{"compound": "Zn₅C₂Te", "space_group": "P6̄2m", "method": "MACE-MPA-0+D3(BJ) (machine-learned potential)", "lowest optical phonon frequency at Γ (imaginary shown as negative) [1/cm]": 36.35}
{"compound": "CuAu-ordered GaAlAs2", "space_group": "P-4m2", "method": "DFT (PBE)", "lowest optical phonon frequency at Γ (imaginary shown as negative) [1/cm]": 87.26}
{"compound": "1T-tantalum diselenide", "system": "under biaxial strain of -3% in the (0001) plane", "method": "DFT (LDA)", "lowest optical phonon frequency at Γ (imaginary shown as negative) [1/cm]": 158.5}
{"compound": "2H-copper indium oxide", "method": "PET-OMAD-S+D3(BJ) (machine-learned potential)", "lowest optical phonon frequency at Γ (imaginary shown as negative) [1/cm]": 29.22}
{"compound": "purple plague (AuAl2)", "space_group": "Fm-3m", "method": "DFT (PBEsol)", "lowest optical phonon frequency at Γ (imaginary shown as negative) [1/cm]": 230.3}
{"compound": "4H-Ge", "space_group": "P63/mmc", "system": "+2.4% biaxial strain in the (0001) plane", "method": "GFN1-xTB (tight binding)", "lowest optical phonon frequency at Γ (imaginary shown as negative) [1/cm]": 42.45}
{"compound": "B₂AsSb", "space_group": "P3m1", "system": "-2.4% equibiaxial strain in (0001), other strain components zero", "method": "DFT (PBE)", "lowest optical phonon frequency at Γ (imaginary shown as negative) [1/cm]": 108.0}
{"compound": "SrAl₂SnO₆", "space_group": "R32", "method": "MACE-MPA-0 (machine-learned potential)", "lowest optical phonon frequency at Γ (imaginary shown as negative) [1/cm]": -229.9}
{"compound": "SiGe7", "space_group": "P-43m", "system": "+2% biaxial strain in the (110) plane, other dimensions held", "method": "MACE-MPA-0 (machine-learned potential)", "lowest optical phonon frequency at Γ (imaginary shown as negative) [1/cm]": 80.65}
{"compound": "ordered Si₀.₅Ge₀.₅", "space_group": "Amm2", "method": "DFT (LDA)", "lowest optical phonon frequency at Γ (imaginary shown as negative) [1/cm]": 75.51}
{"compound": "SrHF (strontium hydride fluoride)", "space_group": "F4̄3m", "system": "in the unit cell of BaHF", "method": "DFT (PBE)", "remark": "doubtful", "lowest optical phonon frequency at Γ (imaginary shown as negative) [1/cm]": 117.5}
{"compound": "Hf₃TiNb₂N₆", "space_group": "P3̄m1", "method": "PET-OMat-S (machine-learned potential)", "lowest optical phonon frequency at Γ (imaginary shown as negative) [1/cm]": 71.95}
{"compound": "Rb₂Sn₂O₃", "space_group": "R3̄m", "system": "in the unit cell of K₂Sn₂O₃", "method": "SevenNet-0 (machine-learned potential)", "lowest optical phonon frequency at Γ (imaginary shown as negative) [1/cm]": 42.59}
{"compound": "half-Heusler lanthanum platinum bismuthide", "method": "LAK", "lowest optical phonon frequency at Γ (imaginary shown as negative) [1/cm]": 64.29}
{"compound": "Fe6CoPt", "space_group": "P4/mmm", "method": "DFT (PBEsol)", "lowest optical phonon frequency at Γ (imaginary shown as negative) [1/cm]": 130.8}
{"compound": "Ag₂Ga₂SSe₃", "space_group": "P3m1", "system": "in the unit cell of In₂Ga₂SSe₃", "method": "PBE+D3(BJ)", "lowest optical phonon frequency at Γ (imaginary shown as negative) [1/cm]": -57.39}